Computed values

According to hybrid DFT (HSE06), Ga$_\text{As}$ in GaAs (charge -1, spin 1/2, about C3v symmetry, nucleus: As with 4 Ga at 2.45 to 2.46 Å, 8.09 Å from the atom with the most spin, mean of 3 alike) has a quadrupole coupling eQVzz/h of ⁷⁵As of 2.96 MHz, a field-gradient asymmetry η of 0.60, a net spin on the atom (in its Voronoi cell) of 0.015 electrons, a net s spin on the atom (in its PAW sphere) of 0.001 electrons and a net p spin on the atom (in its PAW sphere) of 0.008 electrons.